Computed values

## amorphous InGaZnO4 generated with a cooling rate of 270 K/ps, Ga atom (with a share of the trapped electrons; neighbours O at 1.81, 1.84, 1.84 and 1.93 Å; nearest metal In at 3.00 Å; 2.29 Å from the defect) at an O vacancy (charge 0; the missing O was bonded to 1 In, 1 Ga and 2 Zn; nearest metals In at 1.6 Å, Zn at 1.8 Å, Ga at 2.3 Å, Zn at 2.8 Å and Ga at 3.4 Å)
r2SCAN results
remark: such values missed their lab check; a learned potential made the glass
⁷¹Ga quadrupolar coupling constant C_Q: 20.6 MHz
η (EFG): 0.21